{"compound": "HfTiIr4Zn2", "space_group": "P4/mmm", "system": "P4/mmm order with 100% unlike pairs", "method": "r2SCAN", "computed band gap Eg [eV]": 0.00}
{"compound": "La₃Zn₄Si₂", "space_group": "P6̄2m", "method": "r2SCAN", "average volume per atom [Å³/atom]": 22.1}